HfO2(-111) (monoclinic, fluorinated, F coverage 18.3 nm⁻²), surface Hf atom (bonded to 4 F and 4 O; 2.2 Å below the adsorbate-free surface's top heavy atom) beside reacted AlMe3 (split into CH3Al (on F) and C2H6 (with no bond to the surface)), θ = 0.76 nm⁻² by PBEsol ΔSCF on r²SCAN+rVV10 geometries (remark: its lab check passed, but had no case like this; the surface is metastable, as it has a lower form; its calibration, in a metal, may not carry over; other products may be lower; less sure, as electrons probably drifted into a level that the hole pulls down; less sure for a transition metal in a compound) -> Hf 4f7/2 XPS peak position on a binding-energy scale zeroed at the adsorbate-free surface's vacuum level and calibrated with one measured line 24.33 eV